We ran LAK on r²SCAN geometries on a Ga atom (neighbours O at 1.83, 1.86 and 1.87 Å; nearest metal Zn at 2.64 Å; 4.53 Å from the defect) with the most spin in its sphere at an O vacancy holding one H (charge 0; as H on metal; the missing O was bonded to 2 Ga and 1 Zn; nearest metals Ga at 1.9 Å, Ga at 2.0 Å, Zn at 2.1 Å, Ga at 2.6 Å and Zn at 3.1 Å) in non-crystalline Ga-Zn oxide of metal composition Ga:Zn = 2:1 (remark: a learned potential made the glass; this form is never the stable one in HSE06) and found that its net s spin on the atom (in its PAW sphere) is 0.114 electrons, its net p spin on the atom (in its PAW sphere) is 0.110 electrons and its net d spin on the atom (in its PAW sphere) is 0.006 electrons.